formula, case, functional, remark, Fermi level position above the GaN VBM where the stable charge state changes between +1 and 0 [eV]
O vacancy plus H close to the interface between Al2O3 and the (0001) face of GaN, "interface 1 between GaN (Ga face, (0001)) and amorphous Al2O3, 4.8 Å into the Al2O3", HSE06, one site in one model; one charge is only metastable; the glass itself may hold the carrier; this method missed its lab check, 3.89